Computed values

r²SCAN+rVV10 shifted to the HSE06 gap run on Ag2GeTe3 (space group Cmc21) finished: na(589 nm) = 3.55, RI at 589 nm (along b) = 3.07, index of refraction along c at a wavelength of 589 nm = 3.22